* C12H14Cl4N4O2Pt (P-1), at 6 GPa: LDA computed band gap 1.54 eV